Crystal; Space group; Functional; Result
tetragonal CaMnPd₆; P4/mmm, #123; DFT (r2SCAN); largest spin magnetic moment in an atom-centered sphere 4.20 μB
orthorhombic YFe₅P₃; Pnma, #62; DFT (r2SCAN); "largest spin magnetic moment in an atom-centered sphere 2.91 μB; mean spin-splitting energy over the uppermost 1 eV of the occupied bands 0.019 eV; average spin splitting in the lowest 1 eV of unoccupied states 0.012 eV; maximal spin polarization P of the charge current 6 %; energy change from the most favourable altermagnetic order to the most favourable competing order 11 meV per magnetic atom"
CaLa4Zn; P4/mmm; DFT (r2SCAN); largest spin magnetic moment in an atom-centered sphere 0.09 μB
tetragonal FeRhGa₂; P4/mmm, #123; DFT (r2SCAN); largest spin magnetic moment in an atom-centered sphere 2.37 μB
monoclinic CrPaO₅; C2, #5; DFT (r2SCAN); "largest spin magnetic moment in an atom-centered sphere 0.89 μB; energy change from the most favourable altermagnetic order to the most favourable competing order -16 meV per magnetic atom"
triclinic MnTaO₃F; P1̄, #2; r²SCAN+U; largest spin magnetic moment in an atom-centered sphere 4.09 μB
TiTaCo2Ir2Zn2; P-4m2; DFT (r2SCAN); "largest spin magnetic moment in an atom-centered sphere 1.36 μB; energy change from the most favourable altermagnetic order to the most favourable competing order -3.6 meV per magnetic atom"